First-principles data

tetragonal MgTiIrIn (P4mm)
functional: DFT-r2SCAN
logarithmic derivative of the magnetic moment with respect to volume: 4.71
B: 91.9 GPa